Simulation summary

When a 2D form of S₄SnTi (at the lattice parameters of TiSnSe₄) is calculated with PBE+SOC, the electron affinity χ is 6.31 eV.